Cd2ZnS2Se (P3m1) (at 3 GPa) was studied in PBEsol, where its mh* (harmonic average over directions) equals 0.265 m_0.

Within rVV10, C6H6In2F2O4 (No. 2) (remark: doubtful) is found to have a mh* (harmonic average over directions) of 3.261 m_0.

Within r2SCAN, La4SeS3O4 (No. 8) (external pressure of 4 GPa) (remark: doubtful) is found to have a mh* (harmonic average over directions) of 0.854 m_0.

Within PBEsol, MgBe3Te4 (No. 215) is found to have a mh* (harmonic average over directions) of 0.334 m_0, a GH of 26.41 GPa, a VRH Young's modulus of 67.88 GPa, a c11 of 78.82 GPa and a c12 of 39.61 GPa.

Within r2SCAN, Mn3WO6 (No. 148) (uniaxial strain ∥ [11-20]: -1%) (remark: not the ground state; doubtful) is found to have a mh* (harmonic average over directions) of 2.278 m_0.

Within PBEsol, LaYO3 (R-3) (+0.75% biaxial strain in the (11-20) plane) (remark: doubtful) is found to have a mh* (harmonic average over directions) of 1.468 m_0.

Within HSE06, Ag3GeF7 (No. 160) (fixed Ag3TiF7 cell) (remark: doubtful) is found to have a mh* (harmonic average over directions) of 3.328 m_0.

HfCSi2O8 (No. 143) was studied in r2SCAN, where its mh* (harmonic average over directions) equals 2.518 m_0.

Within EV93, C8H6N2O2Se4 (No. 2) (fixed C8H6N2O2S4 cell) is found to have a mh* (harmonic average over directions) of 0.411 m_0.

Within HISS, higher manganese silicide Mn4Si7 (remark: doubtful) is found to have a mh* (harmonic average over directions) of 1.503 m_0.

Lu2InGa2N5 (No. 107) was studied in r2SCAN, where its mh* (harmonic average over directions) equals 0.357 m_0 and its 50th-percentile optical transition energy equals 5.644 eV.

C2H6Br5SeTa (No. 36) ((100)-plane biaxial strain: +1.6%) was studied in rVV10, where its mh* (harmonic average over directions) equals 2.613 m_0, its E_strain equals 0.748 meV/atom and its half-trace of the in-plane stress tensor (compression negative) equals 0.381 GPa.

SbInF6 (No. 148) was studied in PBEsol (remark: doubtful), where its mh* (harmonic average over directions) equals 1.442 m_0.

HfPtS4 (No. 1) (external pressure of 1.5 GPa) was studied in LDA (remark: doubtful), where its mh* (harmonic average over directions) equals 0.865 m_0.

Within r2SCAN, S (No. 63) is found to have a mh* (harmonic average over directions) of 1.447 m_0.

Within LDA, CTe14 (R-3m) is found to have a mh* (harmonic average over directions) of 0.953 m_0.